Computed values

Within HSE06, Ti_Zr-C_O in baddeleyite (zirconia) (charge +1, spin 1/2, on the O site with 3 Zr at a mean 2.09 Å, about C1 symmetry, nucleus: Ti with 1 C at 1.97 Å and 6 O at 1.98 to 2.28 Å, part of the defect, 1.97 Å from the atom with the most spin) (remark: transition-metal guests' couplings missed their lab check; this charge is never the stable one; the orbital term is left out, and may be large) is found to have an axial ⁴⁷Ti hyperfine coupling b (A∥ = a + 2b) of 2.46 MHz.
Co_Zn in zinc oxide (ZnO) (neutral, 3 unpaired electrons, 1e20 defects/cm³) was studied in r²SCAN + T-matrix and Boltzmann transport (remark: this method missed its lab check; leaves out scattering by the defect's spin or reorientation; the change in the bonds probably reaches beyond the atoms calculated), where its lattice thermal conductivity at 300 K (perpendicular to c) equals 46.1 W/(m K) and its lattice thermal conductivity at 300 K (along c) equals 50.8 W/(m K).
MoCl4* → MoCl3* + Cl* on I-precovered, Si-terminated Mo3Si(110) (5.9 I/nm²) (1.35 nm² cell) was studied in rev-vdW-DF2 (remark: this method missed its lab check on clean surfaces' barriers; it binds differently on the clean surface), where its energy of the transition state less that on the clean surface, both relative to the gas equals 3.66 eV.
Within DD-RSH-CAM, Ag_Al in ordered Ga0.875Al0.125As in No. 216 (an ordered alloy) (remark: this charge state isn't settled) is found to have a distance from the Ag atom to its nearest neighbour, As (charge +1) of 2.50 Å, a displacement of the Ag atom from the lattice site (charge +1) of 0.02 Å, a distance from the Ag atom to its nearest neighbour, As (charge 0) of 2.51 Å, a displacement of the Ag atom from the lattice site (charge 0) of 0.00 Å, a distance from the Ag atom to its nearest neighbour, As (charge -1) of 2.51 Å and a displacement of the Ag atom from the lattice site (charge -1) of 0.01 Å.
Interstitial Sn diffusion in c-boron arsenide (path: the lowest for long-range travel, charge 0) was studied in r2SCAN (remark: not checked against measurements), where its lowest principal value of the saddle's elastic dipole less the ground state's orientation average (positive if it expands the crystal) equals -10.5 eV, its middle principal value of the saddle's elastic dipole less the ground state's orientation average (positive if it expands the crystal) equals -5.6 eV and its highest principal value of the saddle's elastic dipole less the ground state's orientation average (positive if it expands the crystal) equals -0.7 eV.
The band of the wag of NH2 bonded to two Mo (mixed with the twist of NH2 bonded to two Mo; the higher in wavenumber of 2 such; one mode per cell) at the reacting site after the step N2H4 → NH2* + NH2* (N2H4 dissociates at its N-N bond) on bare Mo(110) (1.1 nm² cell) was studied in r²SCAN+rVV10 (remark: the product may have lower forms), where its share of the named motion in the band equals 61 %.
Within RPBE on rescaled r²SCAN geometries, the Ti_Al-N_i pair in copper dialuminide (CuAl2) in No. 140 (θ phase structure, 96-site supercell, 3.74 Å apart, sharing 1 host neighbour, N beside 4 Al) (remark: not checked against measurements) is found to have a binding energy (positive if they attract) of 0.031 eV.
a free-standing (-111) film of 6 cation layers cut from monoclinic (P21/c) Hf0.5Zr0.5O2 (Hf and Zr in alternate planes, bare, doped with 1 Be for Hf and 1 O vacancy per 44 Å² cell, dopants in the second cation layer) was studied in r²SCAN on r²SCAN+rVV10 geometries (remark: not checked against measurements; includes a move of the O vacancy to the surface), where its solution energy (taking up wurtzite BeO and giving off monoclinic HfO2) equals 2.530 eV per Be and its change on doping in the vacuum-level step (face near the dopants minus far face) equals -0.27 eV.
Within r²SCAN+rVV10, a surface Si atom (bonded to 3 Si, and to O of the adsorbate; 1.8 Å below the adsorbate-free surface's top heavy atom) beside reacted Ti(OMe)4 (turned into C4H12ClO4Ti (with Cl from the slab, on Si)) on Si(100)-(2×1), with one Cl on each dimer atom (coverage 0.85 per nm²) (remark: other products may be lower) is found to have a shortest bond length Si-Si of 2.36 Å, a longest bond length Si-Si of 2.42 Å and a bond length Si-O (to the adsorbate) of 1.69 Å.
interstitial hydrogen near the interface between amorphous ZrO2 and the underlying amorphous Al2O3 (1.4 Å into the amorphous Al2O3 from interface 2, bonded to 1 O at charge +1, bonded to 1 Zr at charge -1) was studied in HISS (remark: one site in one model; includes a wider rearrangement of the stack; its depth differs with its charge; the same calculation in HSE06 missed its lab check), where its transition level above valence band of amorphous ZrO2 (+1/-1) equals 4.69 eV.
Within r²SCAN+rVV10, N-covered Nb(110) at a coverage of 4.3 N atoms/nm², starting from the clean surface (0.92 nm² cell) (remark: from a provisional projection) is found to have a mean N-Nb ICOHP (added N bonded to 5 Nb) of -3.75 eV and a mean N-Nb bond order ICOBI (added N bonded to 5 Nb) of 0.55.
An O atom (of a hydroxyl; neighbours Zn at 2.01 Å (which has 4 O), In at 2.21 Å (5 O), Zn at 2.23 Å (4 O); H at 0.971 Å; 0.97 Å from the defect) at interstitial H (charge +1; as a hydroxyl; nearest metals Zn at 2.4 Å, In at 2.5 Å, Zn at 2.6 Å, Ga at 2.8 Å and Zn at 3.5 Å) in a-InGaZnO (In:Ga:Zn = 1:3:2) (1 eV broadening, energy scale calibrated to ZnO's measured peak) was studied in r²SCAN with a full core hole (remark: such values missed their lab check; a learned potential made the glass), where its onset of the O K-edge absorption (where the cross-section reaches 0.25 Mb) equals 533.45 eV, its centroid of the O K-edge absorption (over 528 to 548 eV) equals 539.32 eV, its peak energy of the O K-edge absorption (1st of 2 peaks) equals 536.2 eV and its peak energy of the O K-edge absorption (2nd of 2 peaks) equals 542.2 eV.
Within r²SCAN molecular dynamics, one impact of a neutral 25 eV He atom on adsorbate-free W(100) (incident along the normal, on a line that passes 1.18 Å from W at the top and 1.79 Å from W at the top, slab at 0 K, depths below the host's highest atom, negative above it) (remark: one trajectory, not a mean) is found to have a kinetic energy of the slab (at 12.5 fs) of 0.25 eV, a kinetic energy of the slab (at 15.3 fs) of 0.69 eV, a kinetic energy of the slab (at 30.4 fs) of 1.61 eV, a kinetic energy of the slab (at 46.3 fs) of 4.34 eV, a kinetic energy of the slab (at 87.4 fs) of 5.02 eV and a kinetic energy of the slab (at 140.3 fs) of 6.96 eV.
An In atom (bonded to 6 O; 2.51 Å from the defect) at interstitial H (charge -1; as a hydroxyl; nearest metals Ga at 2.3 Å, In at 2.4 Å, In at 2.5 Å, In at 2.7 Å and In at 2.8 Å) in non-crystalline In-Ga oxide of metal composition In:Ga = 2:1 was studied in HSE06 on r²SCAN geometries (remark: such values missed their lab check, which had only other elements; a learned potential made the glass; it may ionize in a larger cell; metals trap two of the electrons, and in HSE06 such forms are almost never as stable as charge +1), where its quadrupole coupling C_Q of ¹¹⁵In equals 263 MHz.
An O atom (bonded to 2 In and 2 Zn; 3.77 Å from the defect) at an O vacancy (charge +2; the missing O was bonded to 1 In and 3 Zn; nearest metals Zn at 1.8 Å, Zn at 2.0 Å, Zn at 2.2 Å, In at 2.4 Å and Ga at 3.5 Å) in a-InGaZnO (In:Ga:Zn = 1:1:4) was studied in r2SCAN (remark: such values missed their lab check; a learned potential made the glass), where its quadrupole coupling C_Q of ¹⁷O equals 2.58 MHz and its field-gradient asymmetry η equals 0.63.
Within r2SCAN, sodium on the zinc sublattice at the Zn-core 30° Shockley partial dislocation in zinc telluride (ZnTe) in No. 216 (Burgers vector 1/6⟨112⟩, line along ⟨110⟩, glide plane (111), core structure: glide set, unreconstructed, one defect per 17.3 Å of line) (remark: this method missed its lab check in Si; includes the potential of a charged line, which depends on the cell) is found to have a binding energy to the dislocation (positive if they attract, Fermi level 0.44 eV above the valence band) of 0.93 eV and a binding energy to the dislocation (positive if they attract, Fermi level 1.04 eV above the valence band) of 0.93 eV.
hydrolytic cleavage of the silicon–oxygen bond of the SiO2 model compound Si(OH)2F-OSi(OH)3 by H2O in an aqueous medium (1 further explicit water, in pure water, associative path) was studied in ωB97M-V/SMD//B3LYP-D4 (remark: this method missed its lab check), where its Gibbs energy barrier at 25 °C (largest rise from the reactants or any minimum reached first) equals 76.3 kJ/mol and its log10 of the Eyring rate per bond in s⁻¹ (25 °C, in pure water) equals -0.6.
CF2 on P-dimer-terminated InP(100)-(2×2) with an H coverage of one per dimer (coverage 0.72 per nm², reacted: its C on 2 P, inserted into a surface bond, and in the surface 1 P-P bond opened) was studied in RPBE-D3//r²SCAN+rVV10 (remark: not checked against measurements; other products may be lower), where its reactive adsorption energy from the gas (negative if exothermic) equals -1.90 eV.
Within one-shot HSE06 on r²SCAN+rVV10 orbitals and geometries, a free-standing (110) film of 4 cation layers cut from rutile (P42/mnm) GeO2 (2×1 cell, with 2 HCl taken up on each face per 36 Å² cell) (remark: not checked against measurements; sensitive to the arrangement of H; the k-mesh can miss a band edge) is found to have an electron affinity (from the bulk band edge, mean of both faces) of 5.09 eV.
the reaction Ti(N(CH3)2)3(Cp)* → Ti(cyclo[CCHCHCHCH])(N(CH3)2)3* + H* on Si-terminated C54-TiSi2(111) precovered with 7.7 CH3 per nm² (1.82 nm² cell) was studied in optB88-vdW//rev-vdW-DF2 (remark: the same calculation in rev-vdW-DF2 missed its lab check on clean surfaces' barriers; the barrier may be too high, as the path starts above the reactants' lowest state; the surface itself rearranges; the layer rearranges into a higher form than its reference, and a lower one may exist), where its energy of the transition state relative to the gas-phase reactant equals 2.17 eV.
a free-standing (100) film of 6 cation layers cut from cubic (Fm-3m) HfO2 (with 2 H2O taken up on each face per 25 Å² cell) was studied in r²SCAN+rVV10 (remark: not checked against measurements; the film left that phase as it relaxed, and what it became depends on the search; sensitive to the arrangement of H), where its mean bond length of O bound to 3 cations (at the face with the higher vacuum level) equals 2.07 Å, its mean Bader charge of O bound to 3 cations (at the face with the higher vacuum level) equals -1.31 e, its mean bond length of OH bound to 1 cation (at the face with the higher vacuum level) equals 2.11 Å, its mean Bader charge of OH bound to 1 cation (at the face with the higher vacuum level) equals -0.69 e, its mean bond length of OH bound to 2 cations (at the face with the higher vacuum level) equals 2.14 Å and its mean Bader charge of OH bound to 2 cations (at the face with the higher vacuum level) equals -0.67 e.
the gas-phase dissociative ionization e⁻ + Hf(OMe)4(NMe3) → Hf(OMe)4⁺ + NMe3 + 2 e⁻ was studied in r²SCAN-D4//ωB97X-D3(BJ) (remark: not checked against measurements), where its thermochemical threshold energy at 0 K equals 9.50 eV.
Within HSE06, Li_Ga-Hf_Ga in β-gallium oxide in No. 12 (charge +1, spin 1, on the Ga site with 4 O at a mean 1.84 Å and the Ga site with 6 O at a mean 2.00 Å, about C1 symmetry, nucleus: Ga with 4 O at 1.82 to 1.89 Å, 3.55 Å from the atom with the most spin) (remark: the isotropic part lacks core polarization) is found to have an isotropic ⁶⁹Ga hyperfine coupling a of -40.5 MHz and an axial ⁶⁹Ga hyperfine coupling b (A∥ = a + 2b) of 0.68 MHz.
a Mo vacancy near the interface of amorphous HfO2 on monolayer MoS2 (3.0 Å into the monolayer MoS2 from interface 1, at a site bonded to 6 S) was studied in HSE06+D3(BJ) (remark: one site in one model; includes a wider rearrangement of the stack; the carrier is trapped on other atoms nearby; not converged with the cell's size; this method missed its lab check; includes rebonding), where its vertical level above valence band of monolayer MoS2 (charge +2 to +1) equals 1.63 eV, its relaxation energy after the vertical transition (charge +2 to +1) equals 0.76 eV, its vertical level above valence band of monolayer MoS2 (charge +1 to +2) equals 0.58 eV, its relaxation energy after the vertical transition (charge +1 to +2) equals 0.29 eV and its mass-weighted displacement ΔQ between the charge states (+2/+1) equals 18.2 amu^½ Å.
Within ωB97X-D3(BJ), the gas-phase protolysis NbH3Cp2 + HCl → NbH2Cp2Cl + H2 is found to have a Nb-Cl distance (new bond in the first product) of 2.50 Å, a Nb-Cl Mayer bond order (new bond in the first product) of 0.84, a Hirshfeld charge on the Nb in the first product of 0.50 e, a H-H distance (new bond in the second product) of 0.76 Å and a H-H Mayer bond order (new bond in the second product) of 1.00.
Within DD-RSH-CAM, a vanadium atom occupying an Al lattice site in rhombohedral aluminum fluoride (remark: less sure for a partly filled d or f shell; the host's gap may be too wide; this method missed its lab check) is found to have a transition level above valence band (+1/0) of 5.47 eV, a transition level below conduction band (+1/0) of 10.06 eV, a transition level above valence band (0/-1) of 10.48 eV and a transition level below conduction band (0/-1) of 5.05 eV.
An ordered monolayer of the phosphonic acid C11H25O3P (R-PO(OH)2 → RPO3H* + H*, R = undecyl, H* on a surface anion) on clean (10-10) facet of AlN (3.24 molecules per nm², 1 per cell) was studied in rev-vdW-DF2 (remark: protons moved, so the layer isn't quite the equation's product), where its number of gauche bonds in the tails equals 0 per cell, its mean number of bonds to the surface equals 2 per molecule and its mean bond length from the molecule's O to the surface's Al equals 1.76 Å.
HBr on Si-terminated HfSi(210) (b < c < a setting) was studied in detailed balance with unit sticking on optB88-vdW//rev-vdW-DF2 (remark: the same calculation in rev-vdW-DF2 missed its lab check on binding energies), where its log10 of the desorption rate constant in s⁻¹ (200 °C) equals 8.6, its log10 of the desorption rate constant in s⁻¹ (300 °C) equals 9.6 and its log10 of the desorption rate constant in s⁻¹ (400 °C) equals 10.3.
a V_Si defect in the near-interface region of SiO2-on-Si0.75Ge0.25(110) with Si0.75Ge0.25 pseudomorphically strained to Si (6.7 Å into the Si0.75Ge0.25 from interface 1, at a site bonded to 2 Ge + 2 Si) was studied in HSE06 (remark: one site in one model; one charge is only metastable; this method missed its lab check), where its transition level above valence band of amorphous SiO2 (-2/-3) equals 5.11 eV and its transition level below conduction band of amorphous SiO2 (-2/-3) equals 2.36 eV.
Within r²SCAN on HSE06 geometries, C on As's site next to Ga on As's site in zinc-blende GaAs in F-43m (charge 0, spin 1/2, about Cs symmetry, nucleus: Ga with 3 As at 2.41 to 2.48 Å and 1 Ga at 2.52 Å, 2.52 Å from the atom with the most spin, mean of 2 alike) (remark: probably depends on the cell's size) is found to have a net spin on the atom (in its Voronoi cell) of 0.122 electrons.
a single Mn adatom on Ag(100) was studied in RPBE (remark: the same calculation in r2SCAN+rVV10 missed its lab check on metal adatoms), where its adsorption energy from the free atom (negative if bound) equals -1.707 eV.
gaseous Cr(C10H9)2 (C10H9 has SMILES Cc1cc2cccc[c-]2c1) (from the crystal with space group P21/c, 2 formula units per primitive cell) was studied in rev-vdW-DF2, where its dipole moment equals 0.00 D, its lowest harmonic wavenumber equals 15 cm-1 and its mean Cr-C bond length equals 2.289 Å.